Within r²SCAN, the (110) surface of InAl5 (space group P4/mmm) (8.3 Å film) is found to have an average nearest-neighbor distance ⟨dNN⟩ of 2.850 Å, a film thickness (nucleus to nucleus) of 7.412 Å and a shortest nearest-neighbor distance of 2.793 Å.

CdGePAs (space group Cc, monoclinic) was studied in LAK, where its theoretical E_gap equals 1.06 eV.

A (11-20)-oriented surface of Ag6Cu (space group R-3, rhombohedral) (d_slab = 7.5 Å) was studied in HSE (remark: doubtful), where its electronic density of states near the Fermi level (within about 0.2 eV) equals 0.218 states/eV per atom.

Within r²SCAN, a neutral Si vacancy in Fe5Al4Si (space group P4/mmm) (40-atom cell) is found to have an electronic density of states near the Fermi level (within about 0.4 eV) of 0.843 states/eV per atom, a spin polarization near EF of -58.43 %, a total spin moment per cell of 18.94 μ_B and a largest single-site spin moment (m_max) of 1.491 μ_B.

A (100)-oriented surface of Cd4ZnTe5 (space group I-4, tetragonal) (d_slab = 20.2 Å) was studied in HSE, where its theoretical minimum direct energy gap equals 1.583 eV. When Cd0.8Zn0.2Te (alloy, F-43m) is measured, the optical gap is 1.57 eV (300 K, transmission cut-on energy, optical transmission).

The (11-20) surface of Ni2CuAl4 (space group R-3m) (10.1 Å film) was studied in DFT-LDA, where its theoretical E_gap equals 0.00 eV.

Within PET-OMat-S (machine-learned potential), a neutral C-on-Mo antisite (site 1 of 2) in TiMoSiC3 (space group P3m1) (48-atom cell, from the pure elements) is found to have a formation energy E_f of 1.89 eV.

Hf4Zr2CO2 (space group C2/m, monoclinic) was studied in LAK (remark: doubtful: it includes the strain energy of another functional's geometry), where its energy relative to the composition-weighted average of Zr6CO2 and Hf6CO2 in their P-31m forms equals -1.115 meV/atom.

A (11-20)-oriented surface of LaPtSbO6 (space group P312, trigonal) (d_slab = 10.5 Å) was studied in HSE, where its surface energy per unit area equals 1.53 J/m^2.

A (110) slab of MgTiCuIn (around 11 angstroms thick, outermost indium swapped out for tin) was studied in r²SCAN (remark: doubtful), where its work function Φ equals 4.00 eV.

C incorporated on the O sublattice (C_O) (site 4 of 4) in andalusite (Al2SiO5) (site fraction 1/20) was studied in r2SCAN+D3(BJ), where its energy of substitution equals 9.14 eV.

Within r²SCAN, a (100)-oriented surface of Sr3BiS4 (space group I4/mmm, tetragonal) (d_slab = 15.0 Å) is found to have an average nearest-neighbor distance ⟨dNN⟩ of 2.889 Å, a film thickness (nucleus to nucleus) of 12.21 Å and a shortest nearest-neighbor distance of 2.577 Å.